Calculated properties

According to RPA@r2SCAN, HfSnTe2 (P4mm) (remark: doubtful: the cell and its end members may not have kept one structure) has a ΔE_mix vs. P4/nmm HfTe and P4/nmm SnTe of 202.4 meV atom⁻¹.